pyridine adsorbed on bare monoclinic ZrO2(-111), coverage 0.75 per nm², intact by HSE06-D3//r²SCAN+rVV10 => adsorption energy (negative if bound) -1.50 eV
CH3CH2CH3 on a tetragonal MoSi2(110) surface terminated by both Mo and Si atoms by rev-vdW-DF2 (remark: this method missed its lab check) => adsorption energy (negative if bound) -0.49 eV, formation energy (against CH4(g) and H2(g)) 0.84 eV
CH3F on the (0001) surface of cobalt by RPBE//rev-vdW-DF2 (remark: the same calculation in rev-vdW-DF2 missed its lab check) => adsorption energy (negative if bound) 0.13 eV, formation energy (against CH4(g), HF(g) and H2(g)) 1.34 eV
O2 adsorbed on bare Cu2O(111), coverage 0.81 per nm², intact by RPBE-D3//r²SCAN+rVV10 (remark: not checked against measurements) => adsorption energy (negative if bound) -0.34 eV